| Compound | System | Theory | Remark | Result |
|---|---|---|---|---|
| ethanethiol on the bare RuAl(110) surface | coverage 1.00 per nm², intact | rev-vdW-DF2 | the same calculation in r2SCAN+rVV10 missed its lab check; at best metastable, as a reacted form is lower in r2SCAN+rVV10 | energy of adsorption, negative when adsorption is favorable -1.64 eV |
| CO adsorbed on Ru(0001) precovered with 9.8 O per nm² | 1.02 nm² cell | optB88-vdW//rev-vdW-DF2 | the same calculation in rev-vdW-DF2 missed its lab check on clean surfaces | Ead (negative = bound) -1.70 eV; change in E_ads with respect to the pristine surface (positive = less strongly bound) 0.28 eV |
| Mo(PhEt)2 adsorbed on Mo(110) precovered with 4.6 O per nm² | 1.75 nm² cell, PhEt: ethylbenzene | optB88-vdW//rev-vdW-DF2 | the same calculation in rev-vdW-DF2 missed its lab check on clean surfaces | Ead (negative = bound) -1.84 eV; change in E_ads with respect to the pristine surface (positive = less strongly bound) 0.27 eV |
| AlMe3 adsorbed on bare NiSi(010), in the setting Pnma, whose b is the shortest axis | coverage 0.89 per nm², intact | rev-vdW-DF2 | not checked against measurements; may include a relaxation of the slab itself; the thin slab distorts; counts from the monomer, though the vapour can be largely dimers; the surface is metastable, as it has a lower form; at best metastable, as a reacted form is lower in r2SCAN+rVV10 | energy of adsorption, negative when adsorption is favorable -1.02 eV |
| SiH2(NHtBu)2 adsorbed on hydroxylated hexagonal La2O3(0001), with 10.0 OH per nm² | coverage 0.83 per nm², intact | HSE06-D3//r²SCAN+rVV10 | not checked against measurements; one of several forms of this termination; the surface is metastable, as it has a lower form; a bond of the surface opens | energy of adsorption, negative when adsorption is favorable -1.55 eV |
| BH3 adsorbed on hydroxylated anatase TiO2(001), with 4.7 terminal OH per nm² | coverage 0.78 per nm², intact | ωB97M-V//r²SCAN+rVV10 | not checked against measurements; the real surface's reconstruction is left out; counts from the monomer, though the vapour can be largely dimers; at best metastable, as a reacted form is lower in r2SCAN+rVV10 | energy of adsorption, negative when adsorption is favorable -1.15 eV |
| HNO3 adsorbed on hydroxylated α-Al2O3(0001), with 15.3 bridging OH per nm² | coverage 0.73 per nm², intact | ωB97M-V//r²SCAN+rVV10 | not checked against measurements | energy of adsorption, negative when adsorption is favorable -0.99 eV |
| Hf(OMe)4 adsorbed on bare TiN(100) | coverage 0.86 per nm², intact | r²SCAN+rVV10 | this method missed its lab check; counts from the monomer, though the vapour can be largely dimers | energy of adsorption, negative when adsorption is favorable -3.78 eV |
| Cl/γ-TiAl(110) (Al termination) | - | r²SCAN+rVV10//rev-vdW-DF2 | the same calculation in rev-vdW-DF2 missed its lab check; the slab's lower magnetic state isn't used | Ead (negative = bound) -3.62 eV; formation energy ΔEf with respect to gaseous HCl and H2 -1.35 eV |
| NO adsorbed on the bare (0001) facet of Ti | coverage 0.84 per nm², intact | r²SCAN+rVV10 | this method missed its lab check; the slab's magnetism is unchecked; the slab's magnetism is probably much exaggerated; at best metastable, as a reacted form is lower in r2SCAN+rVV10 | energy of adsorption, negative when adsorption is favorable -5.86 eV |
| SiI3N(CH3)2 adsorbed on the Si-terminated (10-11) surface of hexagonal MoSi2 | - | r²SCAN+rVV10//rev-vdW-DF2 | the same calculation in rev-vdW-DF2 missed its lab check | Ead (negative = bound) -0.86 eV; formation energy relative to CH4(g), NH3(g), SiH4(g), HI(g) and H2(g) -1.39 eV |
| H2O adsorbed on Si0.5Ge0.5(100)-(2×1), with one H on each dimer atom | coverage 0.82 per nm², intact | ωB97M-V//r²SCAN+rVV10 | not checked against measurements; one random arrangement of the alloy | energy of adsorption, negative when adsorption is favorable -0.27 eV |
| SiH4 adsorbed on an amorphous HfO2 surface carrying 6.7 F per nm² | coverage 0.84 per nm², intact | RPA@PBEsol//r²SCAN+rVV10 | not checked against measurements; one small patch, and a learned potential made the glass; the surface is metastable, as it has a lower form | energy of adsorption, negative when adsorption is favorable -0.34 eV |
| single H atom on hydroxylated monoclinic-phase ZrO2(001) with a bridging OH density of 7.5 nm⁻² | coverage 0.93 per nm² | ωB97M-V//r²SCAN+rVV10 | not checked against measurements | energy of adsorption, negative when adsorption is favorable -0.58 eV; ΔE_ads relative to ½ H2(g) 1.78 eV |
| adsorbed H2O on Si-terminated C54-TiSi2(111) | - | rev-vdW-DF2 | this method missed its lab check | Ead (negative = bound) -0.33 eV |
| Zr(NMe2)4 adsorbed on a free monolayer of MoS2 | coverage 0.72 per nm², intact | RPBE-D3//r²SCAN+rVV10 | not checked against measurements | energy of adsorption, negative when adsorption is favorable -0.85 eV |